Computed values

InGaAs2 [R-3m], (11-20)-oriented surface, 5.8 Å thick film; HSE06; work function: 4.37 eV
Mg5Ag6Al [C2/m], Ga substituting for Mg (site 3 of 3), 1 in 10; HSE06 (remark: doubtful: it includes the strain energy of another functional's geometry); substitution energy: 0.41 eV
Ti2PtNi2 [P4/mbm], (100)-oriented surface, 6.7 Å thick film; LDA; calculated band gap: 0.00 eV
RuCu3O6 [R-3], Ru-site Os (site 2 of 2), 1 in every 4 substituted; LDA; density of states within about 0.4 eV of the Fermi level: 0.674 states/eV per atom; spin polarisation near the Fermi level: 1.00 %; net spin moment of the cell: 0.703 μB; largest spin moment on one atom: 0.221 μB
PbHg4Se5 [Imm2]; PBEsol; energy of formation: -0.21 eV per atom
Y2Cu3Si [Pmm2], In substituting for Si, 1 in 4; r2SCAN; density of states within about 0.4 eV of the Fermi level: 0.543 states/eV per atom
4Hc-TaSe2, Ta-site W (site 1 of 2), 1 in every 12 substituted; rVV10; substitution energy: 0.93 eV
Fr4HfTe4 [I-42m]; PET-MAD-S 1.6+D3(BJ) (machine-learned potential); bulk modulus: 12 GPa